Computed values

compound  symmetry  system  functional  remark  result
ZnZrO$_3$  C2/m  -  GGA-PBE  -  hole mass (harmonic mean over directions) 0.889 m_e; shear modulus (Hill average) 62.62 GPa; Young's modulus (Hill average) 160.9 GPa
CdMg$_3$Zn$_2$Se$_6$  P3m1  -  vdW-DF-cx  -  hole mass (harmonic mean over directions) 0.480 m_e; energy of mixing from CdZn5Se6 and CdMg5Se6 in the P3m1 structure 11.89 meV/atom
In$_4$Ga$_4$As$_3$P$_5$  Amm2  -  PBE+D3  -  hole mass (harmonic mean over directions) 0.111 m_e
half-Heusler LiZnP  -  -  SCAN  -  hole mass (harmonic mean over directions) 0.241 m_e
Sc2AlInO6  R3  -  GGA-PBE  doubtful  hole mass (harmonic mean over directions) 1.858 m_e
4H-PbI$_2$  -  two-dimensional (2D) nanosheet, number of layers: 1  PBEsol+D3(BJ)  -  hole mass (harmonic mean over directions) 1.326 m_e
β-PbO  Pbcm  two-dimensional (2D) nanosheet, number of layers: 1  LDA  -  hole mass (harmonic mean over directions) 1.268 m_e
W$_3$MoS$_6$Se$_2$  Cm  two-dimensional (2D) nanosheet, number of layers: 1  LDA  -  hole mass (harmonic mean over directions) 0.489 m_e